DFT results

Q: What does DFT (PBEsol) give for intergranular diffusion of Ta along the Σ5 (001) twist grain boundary of fcc Rh (remark: the same calculation in r2SCAN missed its lab check)?
A: The E_segr vs the solute in its ground-state site in bulk Rh (<0 = bound) is -0.19 eV.